{"compound": "m-HfO2", "system": "substitutional silicon impurity at the hafnium site paired with a substitutional tungsten impurity at the hafnium site, charge +1, spin 1/2, about C1 symmetry, nucleus: W with 7 O at 1.91 to 2.22 Å, part of the defect and with the most spin", "method": "DD-PBE0 on HSE06 geometries", "remark": "transition-metal guests' couplings missed their lab check; the orbital term is left out, and may be large; the isotropic part lacks core polarization", "b(¹⁸³W) (hyperfine tensor with A∥ = a + 2b) [MHz]": -35.2}